Computed values

crystal; symmetry; case; theory; result
PbSe; -; (110) film, about 15 Å thick; LAK; electron affinity 3.97 eV
SnGe₂N₄; Imma, orthorhombic; Si incorporated on the N sublattice (Si_N) (next to 3 Ge and 1 Sn), 1/16 substitution; PBEsol; substitution energy 1.88 eV
Zn₄MgTe₅; R3m, rhombohedral; -; r2SCAN; formation energy -0.65 eV per atom
hcp Li; P6₃/mmc, hexagonal; (0001) surface plane, 5.1 Å thick film; rSCAN; density of states within about 0.2 eV of the Fermi level 0.502 states/eV per atom